When trigonal Mg4 O9 Ta2 [P321, No. 150] is calculated with DFT (LDA) (remark: doubtful: it includes the strain energy of another functional's geometry), the energy difference ΔE with respect to the P-3c1 arrangement having 50% dissimilar-atom pairs is 143.5 meV/atom.